Computed values

Fm-3m ThN(100) on Fm-3m CaS(100)
functional: r2SCAN+rVV10
shortest nearest-neighbour distance across the interface: 2.62 Å
interface dipole (ID): 0.236 eV

Nb(110)–ZrO2(210) (polar orthorhombic hafnia structure) interface
functional: r2SCAN+rVV10 with HSE06 band edges
ΦBn: 1.27 eV

antifluorite K2Te(111) on cubic Rb2Se(111)
functional: r2SCAN+rVV10
work of separation: 0.411 J m⁻²
shortest nearest-neighbour distance across the interface: 3.37 Å
interface dipole (ID): 0.568 eV

B2 YRh in Pm-3m
functional: DFT (r2SCAN)
bulk modulus: 117 GPa

junction between β-Al0.75In0.25GaO3 and β-(Al0.75Ga0.25)2O3, strained to β-Al0.5Ga1.5O3 (010)
functional: a dielectric-dependent hybrid + spin-orbit coupling
conduction band offset (β-(Al0.75Ga0.25)2O3 relative to β-Al0.75In0.25GaO3): 0.988 eV
computed energy gap of β-Al0.75In0.25GaO3: 5.61 eV
computed energy gap of β-(Al0.75Ga0.25)2O3: 6.78 eV

WSSe/WS2 vdW heterojunction
functional: r2SCAN+rVV10 with HSE06 band edges
conduction band offset (WSSe relative to WS2): 0.466 eV

Y3Zr3NiSb2(21-30) slab in #189, no spin
functional: DFT-PBEsol
E_surf: 1.29 J m⁻²

orthorhombic CaCl2(010) on wurtz-stannite Cu2CdSiS4(110)
functional: r2SCAN+rVV10 with HSE06 band edges
valence band offset (CaCl2 relative to Cu2CdSiS4): -2.83 eV
conduction band offset (CaCl2 relative to Cu2CdSiS4): 1.86 eV

cubic RbCl(100) on cubic BaSe(100)
functional: r2SCAN+rVV10
work of separation: 0.546 J m⁻²
shortest nearest-neighbour distance across the interface: 3.28 Å
interface dipole (ID): -0.482 eV

P63/mmc Co(0001) on F-43m CuI(110)
functional: r2SCAN+rVV10 with HSE06 band edges
remark: this method failed a lab check: a barrier's change between two metals on one substrate
ΦBn: 1.36 eV
ΦBp: 1.19 eV

SrNiTeO6 in #149
functional: DD-RSH-CAM with spin-orbit coupling
computed DD-RSH-CAM minimum direct gap minus fundamental gap: 0.13 eV

AuCu3-type TmIn3(100) on cubic CaO(100)
functional: r2SCAN+rVV10 with HSE06 band edges
remark: this method failed a lab check: a barrier's change between two metals on one substrate; 4f levels left out
ΦBn: 1.33 eV
ΦBp: 3.99 eV

rock-salt LiF(100) on hexagonal BeO(10-10)
functional: r2SCAN+rVV10
work of separation: 0.863 J m⁻²
shortest nearest-neighbour distance across the interface: 1.61 Å
interface dipole (ID): -1.06 eV

single-layer GaSe contacted by Sc(0001)
functional: r2SCAN+rVV10
remark: the sheet didn't stay whole
unrelaxed work of separation W_sep: 4.68 J m⁻²
work function Φ of the contact: 3.69 eV
vacuum level with the sheet relative to that without it: 1.18 eV

HfTiC2 in #166
functional: DFT (r2SCAN)
bulk modulus: 250 GPa

delafossite PtCoO2(0001) on tetragonal CuAl2(101), coincidence cell 2
functional: r2SCAN+rVV10
work of separation: 5.68 J m⁻²
shortest nearest-neighbour distance across the interface: 2.34 Å
work function difference (PtCoO2 minus CuAl2): 0.785 eV

tetragonal Sn(100) on hexagonal AlN(10-10)
functional: r2SCAN+rVV10
shortest nearest-neighbour distance across the interface: 2.25 Å
interface dipole (ID): 0.285 eV

Sc6Al2O in #225
functional: DFT (r2SCAN)
remark: the crystal is unstable
energy released on reaction with solid magnesium: 0.23 eV per Mg atom

Ag on AlGaSb2(110)
functional: r2SCAN with HSE06 band edges
remark: this method failed a lab check: a barrier's change between two contacts on one III–V crystal; this method failed a lab check: a barrier's change between two nitrides or other such compounds on Si or Ge
ΦBn: 0.530 eV
ΦBp: 0.318 eV

I4/mmm In(101) on R-3m CuAlO2(01-12)
functional: r2SCAN+rVV10
remark: this method failed a lab check: work of separation
work of separation: 0.604 J m⁻²

single-layer GeS contacted by Pt(111)
functional: r2SCAN+rVV10
remark: the sheet didn't stay whole
unrelaxed work of separation W_sep: 2.47 J m⁻²
vertical distance between the monolayer and the surface: 2.08 Å
work function Φ of the contact: 5.85 eV
vacuum level with the sheet relative to that without it: -1.28 eV

cubic NdSe(100) on orthorhombic Ca2Si(100)
functional: r2SCAN+rVV10
remark: this method failed a lab check: work of separation
work of separation: 0.823 J m⁻²

Ti3CN in #156
functional: r2SCAN+rVV10
crystallographic density Dx: 4.86 g cm⁻³
energy above the convex hull of competing phases: 91 meV per atom
cohesion energy: 6.72 eV/atom
density of states at the Fermi level: 0.44 per eV per atom

fcc Au(100) on cubic BaSnO3(100)
functional: r2SCAN+rVV10
remark: this method failed a lab check: work of separation
work of separation: 1.17 J m⁻²

P-3m1 La2O3(01-11) on Pbcn MgTe2O5(010)
functional: r2SCAN+rVV10
work of separation: 1.04 J m⁻²
shortest nearest-neighbour distance across the interface: 2.03 Å
interface dipole (ID): -1.68 eV

Pt(001)–SnO2(100) (rutile structure) interface
functional: r2SCAN+rVV10
interface distance d_int: 1.45 Å

cubic KBr(100) on cubic BaS(100)
functional: r2SCAN+rVV10
work of separation: 0.569 J m⁻²
shortest nearest-neighbour distance across the interface: 3.21 Å
interface dipole (ID): 0.101 eV

CaCo2O4 in Pnma, partner: Pd(001), face: (0 0 1)
functional: r2SCAN+rVV10
adhesion energy per unit area on Pd(001) calculated with r2SCAN+rVV10: 2.81 J m⁻²

bcc W(111) on fluorite CaF2(111)
functional: r2SCAN+rVV10 with HSE06 band edges
remark: this method failed a lab check: a barrier's change between two metals on one substrate
ΦBn: 3.32 eV
ΦBp: 6.17 eV

Pt(111) on TeO2(101) (paratellurite structure)
functional: r2SCAN+rVV10
interface distance d_int: 2.11 Å

Fm-3m CaS(100) on Pnma LaAsTe(001)
functional: r2SCAN+rVV10
work of separation: 0.797 J m⁻²
shortest nearest-neighbour distance across the interface: 2.96 Å
interface dipole (ID): -0.798 eV

LaAl0.75Sc0.25O3/LaAlO3 on LaAlO3(001)
functional: a dielectric-dependent hybrid + spin-orbit coupling
remark: this method failed a lab check: barrier for electrons
conduction band offset (LaAlO3 relative to LaAl0.75Sc0.25O3): 0.129 eV